Task: estimate the r2SCAN+rVV10 result for the Cs-Pt-Ga compound CsPtGa₂ (P3̄m1).
Answer: density 6.52 g/cm³, cohesive energy 3.68 eV/atom and states at Fermi level 0.514 per eV per atom

Q: What does r2SCAN+rVV10 give for 1T-FeTe2 (P-3m1)?
A: The density is 6.98 g/cm³, the energy above competing phases is 63 meV/atom, the cohesive energy is 3.32 eV/atom and the states at Fermi level is 0.59 per eV per atom.
In experiments on FeTe2 (Pnnm), the cohesive energy is 3.02 eV per atom (atomization enthalpy at 298 K, from formation enthalpy). In experiments on FeTe2 (frohbergite, Pnnm), the density is 8.094 g/cm³ (X-ray).

Task: estimate the r2SCAN+U result for La₂Mo₂O₇ (lanthanum molybdenum oxide) (Pnnm).
Answer: density 6.56 g/cm³ and energy above competing phases 67 meV/atom

Task: estimate the r²SCAN result for scandium(III) telluride (C2/m).
Answer: density 5.18 g/cm³, energy above competing phases -50 meV/atom and cohesive energy 4.41 eV/atom
Experiment gives Sc2Te3 (phase not stated) a density of 5.29 g/cm³ and a cohesive energy of 4.38 eV per atom (heats of formation).

Task: estimate the r2SCAN+rVV10 result for K2Zn3Sb3 (P63/mcm).
Answer: density 3.87 g/cm³, energy above competing phases 156 meV/atom, cohesive energy 2.14 eV/atom and states at Fermi level 0.62 per eV per atom

Q: What does r²SCAN give for HgBe₃₁Te₃₂ (mercury beryllium telluride) (P4̄3m)?
A: The density is 5.14 g/cm³ and the cohesive energy is 3.43 eV/atom.

Task: estimate the r2SCAN+rVV10 result for sodium gallate (R3̄m).
Answer: density 5.12 g/cm³, energy above competing phases -115 meV/atom and cohesive energy 4.57 eV/atom
When NaGaO2 (β-NaFeO2 type, Pna21) is measured, the density is 3.91 g/cm³.

Q: What does r2SCAN+U give for Bi₇Ni₄AsO₂₄ (P2/c)?
A: The density is 8.16 g/cm³ and the energy above competing phases is 46 meV/atom.

Task: estimate the r²SCAN result for the Pd-In-Al compound Pd₅In₂Al (Pbam).
Answer: density 10.28 g/cm³, energy above competing phases 4 meV/atom, cohesive energy 4.28 eV/atom and states at Fermi level 0.35 per eV per atom

Q: What does r2SCAN+rVV10 give for NiW₄Mo₃S₁₄ (nickel tungsten molybdenum sulfide) (R3)?
A: The density is 6.59 g/cm³, the energy above competing phases is 25 meV/atom and the cohesive energy is 5.41 eV/atom.

Q: What does r2SCANh give for In₁₄CrGe₆S₂₈ (P1)?
A: The density is 4.32 g/cm³ and the energy above competing phases is 86 meV/atom.

Task: estimate the r²SCAN result for Al₅O₆(AsO₄) (P1̄).
Answer: density 3.97 g/cm³, energy above competing phases 33 meV/atom and cohesive energy 5.93 eV/atom

Task: estimate the r²SCAN result for HP-bismuth oxide.
Answer: density 9.64 g/cm³, energy above competing phases 35 meV/atom and cohesive energy 3.87 eV/atom
As measured, Bi2O3 (P21/c) has a cohesive energy of 3.61 eV per atom (heats of formation). As measured, Bi2O3 (bismite, P21/c) has a density of 9200 kg/m³, or 9.2 g/cm³ (298 K).

Task: estimate the r²SCAN result for the La-Pt compound LaPt (Cmcm).
Answer: density 10.96 g/cm³, energy above competing phases -78 meV/atom, cohesive energy 6.08 eV/atom and states at Fermi level 0.74 per eV per atom

Q: What does r2SCAN+rVV10 give for ZrHgSiTe (P4/nmm)?
A: The density is 7.85 g/cm³, the energy above competing phases is 21 meV/atom, the cohesive energy is 4.18 eV/atom and the states at Fermi level is 0.21 per eV per atom.

Q: What does r2SCAN+rVV10 give for CuAu-ordered Ga2SbAs (P-4m2)?
A: The density is 5.49 g/cm³, the energy above competing phases is 35 meV/atom and the cohesive energy is 3.27 eV/atom.

Q: What does r2SCAN+rVV10 give for sulfur trioxide (R3̄c)?
A: The density is 4.35 g/cm³, the energy above competing phases is 801 meV/atom and the cohesive energy is 3.27 eV/atom.
In the lab, SO3 (gamma, Pna21) shows a density of 2290 kg/m³ (263 K). In the lab, SO3 (phase not stated) shows a cohesive energy of 1480.8 kJ/mol (enthalpy of atomisation at 298.15 K).

Task: estimate the r²SCAN result for Cs₂NaAcH₆ (cesium sodium actinium hydride) (Fm3̄m).
Answer: density 3.85 g/cm³, energy above competing phases 131 meV/atom and cohesive energy 2.30 eV/atom

Q: What does r²SCAN give for GeSi3O8 (P3221)?
A: The density is 3.07 g/cm³, the energy above competing phases is 22 meV/atom and the cohesive energy is 6.08 eV/atom.

Q: What does r2SCAN+rVV10 give for RbReO4 (Pnma)?
A: The density is 5.15 g/cm³, the energy above competing phases is 23 meV/atom and the cohesive energy is 5.41 eV/atom.
Experimentally, RbReO4 (H0_4, I41/a) has a density of 4.99 g/cm³.

Task: estimate the r2SCAN+rVV10 result for the Rb-Na compound Rb₂Na (P6₃/mmc).
Answer: density 1.48 g/cm³, energy above competing phases 63 meV/atom, cohesive energy 0.87 eV/atom and states at Fermi level 0.71 per eV per atom

Q: What does r²SCAN give for NaHf₄N₅ (sodium hafnium nitride) (Immm)?
A: The density is 11.48 g/cm³, the energy above competing phases is 30 meV/atom, the cohesive energy is 6.83 eV/atom and the states at Fermi level is 0.17 per eV per atom.

Task: estimate the r²SCAN result for Zr5Ti7O24 (Pc).
Answer: density 5.05 g/cm³, energy above competing phases 13 meV/atom and cohesive energy 7.08 eV/atom

Q: What does r²SCAN give for MgAl₂₈O₄₂ (magnesium aluminum oxide) (P3)?
A: The density is 3.86 g/cm³, the energy above competing phases is 38 meV/atom and the cohesive energy is 6.35 eV/atom.